DFT results

compound	space group	functional	film's extinction coefficient k at 248 nm	film's refractive index n at 248 nm
tetragonal LaAg2Si2	I4/mmm	r2SCAN, with independent particles	2.02	2.08